Simulation summary

compound & space group & theory & volume [Å³/atom] \\
\hline
Lu2Co15Ru2 & R-3m & r²SCAN & 12.7 \\
RhSiSb & C2/m & r2SCAN+rVV10 & 19.0 \\
CrPoBr & P2$_1$/m & r2SCAN+rVV10 & 27.6 \\
NbF$_3$ & Cmmm & r²SCAN & 16.5 \\